Calculated properties

near-interface Si dangling bond with three C back-bonds at nitrided SiO$_2$ on polar-face 4H-SiC, 0.7 Å into the 4H-SiC from interface 1, the Si face, (0001), of 4H-SiC against nitrided SiO2, total charge 0, reaction: Si• + H2S → Si-SH + H
functional: RPBE
remark: one path at one site in one model; the bonds that change differ from those named; a doubtful saddle; no saddle lies above both ends; not checked against measurements
transition-state energy relative to the isolated neutral dangling bond and gas-phase H$_2$S: 1.97 eV